Calculated properties

A sheet of MgZnCl4 in C2/m (2 layers) was studied in LDA, where its ionization potential equals 8.06 eV.
Within LDA, In3P2Sb (100) in I-4m2 (10.8 Å thin film) is found to have an ionization potential of 4.86 eV.
Within HSE06@PBE, cubic aluminum arsenide (110) (4.0 Å thin film) is found to have an ionization potential of 6.11 eV. In the lab, AlAs (F-43m) shows an ionisation energy of 6 eV.
Within LDA, a 2D sheet of Hf2SSe3 in Pm (layer number N = 1) is found to have an ionization potential of 5.87 eV.
zinc germanium arsenide (11-20) in R3m (8.0 Å thin film) was studied in PBE+D3(BJ), where its ionization potential equals 4.83 eV.
Within HSE06@PBE, HfS4Sn (110) in Imma (7.7 Å thin film) is found to have an ionization potential of 6.75 eV.
Within PBEsol, a 2D sheet of indium monosulfide is found to have an ionization potential of 6.42 eV.
Within PBEsol, BiSb3Se2Te4 (010) in Cm (4.2 Å thin film) is found to have an ionization potential of 4.83 eV.